First-principles data

* AgIr2Mo4Pt (Pmm2, No. 25): PBEsol average volume per atom 14.8 Å³/atom
* ScNi (Pm-3m): r2SCAN average DOS within approximately ±0.4 eV of the Fermi level 0.635 states/eV per atom
* CSiZr3 (Cmcm, No. 63): PET-OMat-S (machine-learned potential) average volume per atom 17.2 Å³/atom
* BaSrNi2S6 (P-6m2), 1 + 1 superlattice: r²SCAN+rVV10 (remark: doubtful: the average over energy may be far from the value at the Fermi level itself, and can even change the other way) average DOS within approximately ±0.4 eV of the Fermi level 0.388 states/eV per atom